First-principles data

Zr3Mo in Imm2
functional: r2SCAN meta-GGA
C11: 195 GPa
C12: 84.1 GPa
C13: 71.4 GPa
C22: 154 GPa
C23: 90.4 GPa
C33: 172 GPa

LaGaN in R-3m
functional: r2SCAN meta-GGA
C11: 146 GPa
C12: 75.4 GPa
C13: 54.6 GPa
C33: 202 GPa
C44: 70.6 GPa
C14: -10.8 GPa

Pb3TiO5 in P2_1
functional: r2SCAN meta-GGA
C11: 50.8 GPa
C12: 17.5 GPa
C13: 6.7 GPa
C22: 42.0 GPa
C23: 12.1 GPa
C33: 62.1 GPa

NiCrTe4 in C2/m
functional: r2SCAN+rVV10
C46: 0.2 GPa

C16H12CdN2O8 in P2/c
functional: r2SCAN+rVV10
C44: 4.9 GPa
C55: 9.9 GPa
C66: 14.1 GPa
C15: 2.5 GPa
C25: 0.5 GPa
C35: -2.7 GPa

K3Gd(BO3)2 in Pnnm
functional: r2SCAN meta-GGA
C11: 71.4 GPa
C12: 55.8 GPa
C13: 37.6 GPa
C22: 184 GPa
C23: 65.8 GPa
C33: 178 GPa

Zn2HfO4 in C2/m
functional: r2SCAN meta-GGA
C44: 65.0 GPa
C55: 67.1 GPa
C66: 38.7 GPa
C15: -62.5 GPa
C25: -37.8 GPa
C35: -46.7 GPa

Y3NiGa2Al3 in P-62m
functional: r2SCAN meta-GGA
C11: 168 GPa
C12: 44.1 GPa
C13: 59.1 GPa
C33: 167 GPa
C44: 95.3 GPa

Y8Sn5P in I-4
functional: r2SCAN meta-GGA
C16: -8.7 GPa

BaNi2In5 in Immm
functional: r2SCAN meta-GGA
C44: 32.7 GPa
C55: 38.8 GPa
C66: 46.8 GPa

Y6Ge2PSe3 in C2/m
functional: r2SCAN meta-GGA
C11: 166 GPa
C12: 28.3 GPa
C13: 31.4 GPa
C22: 145 GPa
C23: 59.3 GPa
C33: 138 GPa

Ca2YSbO6 in R-3
functional: r2SCAN meta-GGA
C11: 274 GPa
C12: 111 GPa
C13: 77.8 GPa
C33: 215 GPa
C44: 73.6 GPa
C14: -13.3 GPa